DFT results

formula & space group & system & method & remark & result \\
\hline
BAl3Sb4 & Pmm2 & - & PBEsol & - & density of states within about 0.2 eV of the Fermi energy 0.328 states/eV per atom \\
WC-type NbN & P-6m2 & -0.5% strain applied along the [0001] axis & WC & - & density of states within about 0.2 eV of the Fermi energy 0.122 states/eV per atom \\
BiSe & Fm-3m & pressurized to 2 GPa & PBEsol & - & density of states within about 0.2 eV of the Fermi energy 0.689 states/eV per atom; ⟨vF⟩ 10.27 10⁵ m/s \\
AuSn2Sb2 & Aea2 & under biaxial strain of -1% in the (001) plane & PBEsol & doubtful & density of states within about 0.2 eV of the Fermi energy 0.488 states/eV per atom; strain energy per atom 1.068 meV atom⁻¹ \\
VZnAs & C2 & - & LDA (VWN) & - & density of states within about 0.2 eV of the Fermi energy 0.805 states/eV per atom \\
AlB3N2P2 & Pmm2 & - & r2SCAN+rVV10 & doubtful & density of states within about 0.2 eV of the Fermi energy 0.094 states/eV per atom \\
SnSi3C2Ge2 & Pmm2 & under biaxial strain of +2.4% in the (001) plane & PW91+SOC & - & density of states within about 0.2 eV of the Fermi energy 0.212 states/eV per atom \\
Mo2NbCN2 & Pm & - & LAK & - & density of states within about 0.2 eV of the Fermi energy 0.378 states/eV per atom \\
RuAl & R-3m & - & MS2 & - & density of states within about 0.2 eV of the Fermi energy 0.650 states/eV per atom; ⟨vF⟩ 4.755 10⁵ m/s; structural energy difference relative to the P213 form 125.0 meV atom⁻¹ \\
MgCu2-type CaAl2 & - & - & r²SCAN & - & density of states within about 0.2 eV of the Fermi energy 0.403 states/eV per atom \\
GaAl3As4 & P-3m1 & under biaxial strain of -3.6% in the (11-20) plane & RPBE & - & density of states within about 0.2 eV of the Fermi energy 0.277 states/eV per atom \\
HfNbCN & P4/mmm & - & PBE+rVV10L & - & density of states within about 0.2 eV of the Fermi energy 0.370 states/eV per atom; ⟨vF⟩ 7.609 10⁵ m/s \\
CoNbO4 & Cmmm & - & PBE & - & density of states within about 0.2 eV of the Fermi energy 0.346 states/eV per atom \\
Pt2Ni2GeSi3 & Pm & under biaxial strain of -1.6% in the (001) plane & PBEsol & - & density of states within about 0.2 eV of the Fermi energy 0.359 states/eV per atom; strain energy per atom 6.426 meV atom⁻¹; average in-plane stress (tensile positive) -4.598 GPa \\
HfVMo2N4 & Pmm2 & - & WC & - & density of states within about 0.2 eV of the Fermi energy 0.322 states/eV per atom \\
Pb2TiRuO6 & Pmm2 & under biaxial strain of -0.8% in the (001) plane & vdW-DF-cx & doubtful: the k-mesh, or the interpolation on it, may be too coarse & density of states within about 0.2 eV of the Fermi energy 0.399 states/eV per atom; near-EF spin polarization 14.29 % \\
SrAg2As2 & I4/mmm & constrained to the SrNi2As2 lattice & PBE & - & density of states within about 0.2 eV of the Fermi energy 0.370 states/eV per atom \\
CoCu & C2/m & - & PBEsol & - & density of states within about 0.2 eV of the Fermi energy 0.831 states/eV per atom; ⟨vF⟩ 3.059 10⁵ m/s; near-EF spin polarization -59.66 %; maximum spin magnetic moment on a single atom 1.568 μB \\
AgCuAl & I4mm & - & PBE & - & density of states within about 0.2 eV of the Fermi energy 0.228 states/eV per atom; ⟨vF⟩ 11.07 10⁵ m/s \\
BaZrTe3 & P63/mmc & - & LDA & - & density of states within about 0.2 eV of the Fermi energy 0.418 states/eV per atom \\
NaLaTi2Se6 & P4/mmm & - & PBEsol & - & density of states within about 0.2 eV of the Fermi energy 0.354 states/eV per atom \\
Ga4NAs3 & Cmmm & - & PBE & - & density of states within about 0.2 eV of the Fermi energy 0.452 states/eV per atom \\
FeNbSe4 & P2/m & pressurized to 2 GPa & PBEsol & - & density of states within about 0.2 eV of the Fermi energy 0.637 states/eV per atom; maximum spin magnetic moment on a single atom 0.000 μB \\
FeCoCuPb & F-43m & - & PBEsol & doubtful & density of states within about 0.2 eV of the Fermi energy 0.446 states/eV per atom; near-EF spin polarization -16.44 % \\
omega-Ta & - & - & r²SCAN & - & density of states within about 0.2 eV of the Fermi energy 0.979 states/eV per atom; ⟨vF⟩ 4.916 10⁵ m/s; elastic constant C11 307.0 GPa; elastic constant C12 173.0 GPa; elastic constant C13 78.63 GPa; elastic constant C33 451.5 GPa \\
PdGe & P213 & constrained to the CoGe lattice & PBEsol & doubtful & density of states within about 0.2 eV of the Fermi energy 0.225 states/eV per atom \\
GaAlNP & Pmm2 & - & PBEsol & doubtful & density of states within about 0.2 eV of the Fermi energy 0.049 states/eV per atom \\
TaMoSTe3 & P3m1 & - & LDA & - & density of states within about 0.2 eV of the Fermi energy 0.597 states/eV per atom \\
HfTiSe2Te2 & - & sheet, uniaxially strained in-plane by +2.4%, normal to a shortest lattice vector & PBE & - & density of states within about 0.2 eV of the Fermi energy 0.257 states/eV per atom; strain energy per atom 3.733 meV atom⁻¹; in-plane uniaxial stress (+ tensile, − compressive) 1.111 N/m \\
TaSi3C2Ge2 & Pm & +1.6% strain along [100], no Poisson relaxation & PBE & - & density of states within about 0.2 eV of the Fermi energy 0.181 states/eV per atom \\
Si3Ge2Sn & P3m1 & - & revPBE+SOC & doubtful & density of states within about 0.2 eV of the Fermi energy 0.059 states/eV per atom \\
ZrSi3C2Ge2 & P3m1 & at 15 GPa & PBEsol & - & density of states within about 0.2 eV of the Fermi energy 0.294 states/eV per atom \\